Calculated properties

* OH-terminated amorphous SiO2 (4.1 OH nm⁻²), reaction O-H* + AlEt3 → O-AlEt2* + C2H6 (AlEt3 = triethylaluminium) at a full inhibitor layer of (dimethylamino)trimethylsilane (bound by SiMe3(NMe2) + H* → SiC3H9* + C2H7N; 2.8 per nm²), less one molecule per cell,, 1.45 nm² cell, gas at 10 Pa: transition-state theory on ωB97M-V//r2SCAN+rVV10 (remark: not checked against measurements; one patch of a glass that a learned potential made; the slab has a lower form; with estimated vibrations) log10 of the net rate per site in s⁻¹ at 150 °C, for this reaction in the absence of competing ones 2.4, log10 of the net rate per site in s⁻¹ at 250 °C, for this reaction in the absence of competing ones 1.5, log10 of the net rate per site in s⁻¹ at 350 °C, for this reaction in the absence of competing ones 0.9